{"formula": "Sc2SiS", "sg": "Cmcm", "xc": "DFT-HSE06", "theoretical energy gap [eV]": 0.00}
{"formula": "Y10Mg3Ni intermetallic", "sg": "P63/mmc", "xc": "DFT-r2SCAN", "mean Bader atomic volume of yttrium [Å3]": 26.5, "mean Bader atomic volume of magnesium [Å3]": 31.4, "mean Bader atomic volume of nickel [Å3]": 35.2}
{"formula": "La5Fe2Al3", "sg": "Cmcm", "xc": "DFT-r2SCAN", "first-neighbor distance r(Fe–Fe) [angstrom]": 2.35, "NN Fe–Al separation [angstrom]": 2.53, "NN La–Fe separation [angstrom]": 2.89, "NN La–Al separation [angstrom]": 3.21}
{"formula": "neodymium osmium boride (NdOs4B4)", "sg": "P42/n", "xc": "DFT-r2SCAN", "N(E_F) with SOC [per eV per atom]": 0.68}
{"formula": "monoclinic brownmillerite Co2Ca2O5", "sg": "P2/c", "xc": "r2SCAN+U", "∂E_g/∂p [meV/GPa]": -7.4, "theoretical derivative of the band gap with respect to ln V [eV]": 1.02, "theoretical change in the smallest direct energy gap per unit volumetric strain [eV]": 0.83, "volume dependence of the magnetic moment, ∂ln m/∂ln V": 0.15, "B [GPa]": 138}
{"formula": "CuBSeS", "sg": "I212121", "xc": "DFT-HSE06", "theoretical energy gap [eV]": 2.58}
{"formula": "ZnCu2GeTe2S2", "sg": "C2", "xc": "r2SCAN shifted to the HSE06 gap", "refractive index n along [010] at λ = 589 nm": 3.04, "refractive index along the c axis at 589 nm": 3.05, "refractive index n at 589 nm for polarisation normal to (100)": 3.84}
{"formula": "magnesium phosphide (MgP2)", "sg": "Cmce", "xc": "DFT-r2SCAN", "average volume per atom [Å^3/atom]": 18.8}
{"formula": "V2Pd4Au3 intermetallic", "sg": "C2/m", "xc": "DFT-r2SCAN", "average volume per atom [Å^3/atom]": 15.6}
{"formula": "Co2RuIr2 intermetallic", "sg": "C2/m", "xc": "r2SCAN + SOC", "magneto-crystalline anisotropy energy density K_MCA [MJ/m³]": 5.31, "magnetocrystalline anisotropy (MCA) [meV per magnetic atom]": 1.1}
{"formula": "CdSiP2", "sg": "I-42d", "measured": "Debye temperature = 282 K (chalcopyrite)", "xc": "DFT-r2SCAN", "Pugh ratio (K/G)": 1.95, "longitudinal wave velocity [km/s]": 5.94, "speed of sound (transverse waves) [km/s]": 3.28, "Debye-averaged speed of sound [km/s]": 3.65, "Debye temperature θ_D [K]": 393, "minimum lattice thermal conductivity κ_min [W/m-K]": 0.91}
{"formula": "Al2Rh2NiCrTi2", "sg": "P-4m2", "xc": "DFT-r2SCAN", "3d orbital population per Ti atom (occupied states)": 2.8, "DOS-weighted average of E − E_F over occupied Ti 3d states [eV]": -2.58, "3d orbital population per Cr atom (occupied states)": 5.2, "DOS-weighted average of E − E_F over occupied Cr 3d states [eV]": -2.26, "3d orbital population per Ni atom (occupied states)": 8.9, "DOS-weighted average of E − E_F over occupied Ni 3d states [eV]": -2.42}
{"formula": "rubidium silver cadmium chloride (RbAgCdCl4)", "sg": "P21/m", "xc": "r2SCAN+rVV10", "average volume per atom [Å^3/atom]": 27.5}
{"formula": "C4H6N2O", "sg": "Fdd2", "xc": "r2SCAN+rVV10", "mean Bader atomic volume of carbon [Å3]": 9.6, "mean Bader atomic volume of hydrogen [Å3]": 5.2, "mean Bader atomic volume of oxygen [Å3]": 17.5, "mean Bader atomic volume of nitrogen [Å3]": 13.3}
{"formula": "Hf3Po2", "sg": "I4/mmm", "xc": "r2SCAN+rVV10", "average Bader charge of Hf [e]": 0.64, "average Bader charge of Po [e]": -0.96}
{"formula": "Tl2BaC2O6", "sg": "R-3m", "xc": "DFT-r2SCAN", "energy spacing of the two uppermost valence bands [eV]": 0.01}
{"formula": "MgCu2-type Al2Sc", "xc": "DFT-r2SCAN", "first-neighbor distance r(Al–Al) [angstrom]": 2.67, "NN Sc–Al separation [angstrom]": 3.13}
{"formula": "Y4NiGa3 intermetallic", "sg": "Pmm2", "xc": "DFT-r2SCAN", "Drude plasma frequency [eV]": 2.70, "Fermi-surface rms average of v_F [×10⁵ m/s]": 3.12, "product of electrical resistivity ρ and carrier mean free path λ [×10⁻¹⁶ Ω m²]": 22.0, "lowest free-carrier plasma energy [eV]": 1.48, "largest principal plasma frequency [eV]": 3.37, "best-axis ρλ [×10⁻¹⁶ Ω m²]": 14.5}
{"formula": "MgIr2Al intermetallic", "sg": "Fm-3m", "xc": "DFT-r2SCAN", "N(E_F) with SOC [per eV per atom]": 0.28, "SOC-corrected cohesive energy [eV atom⁻¹]": 5.25}
{"formula": "MgRh3Al2 intermetallic", "sg": "P4/mmm", "xc": "DFT-r2SCAN", "modulus of rigidity [GPa]": 106, "Young's modulus of elasticity [GPa]": 265, "Poisson's ratio σ": 0.25, "theoretical density [g/cm³]": 7.84, "B [GPa]": 177, "Ranganathan–Ostoja-Starzewski anisotropy index": 0.01}
{"formula": "BaAg2InTe4", "sg": "I-42m", "xc": "r2SCAN+rVV10", "R(450 nm) [%]": 32, "R(550 nm) [%]": 31, "R(633 nm) [%]": 30, "R(650 nm) [%]": 30}
{"formula": "Mg2NbRh4In intermetallic", "sg": "P4/mmm", "xc": "DFT-r2SCAN", "interband ε_2 at 3 eV": 18, "interband ε_2 at 5 eV": 10}
{"formula": "CaSc3Zn4 intermetallic", "sg": "P4/mmm", "xc": "DFT-r2SCAN", "bulk resistivity times mean free path along the axis where the product is largest [×10⁻¹⁶ Ω m²]": 21.0}
{"formula": "barium palladium platinum antimonide (Ba2PdPt3Sb4)", "sg": "P-4m2", "xc": "DFT-r2SCAN", "average Bader charge of Ba [e]": 1.31, "average Bader charge of Pd [e]": -0.48, "average Bader charge of Pt [e]": -1.03, "average Bader charge of Sb [e]": 0.24}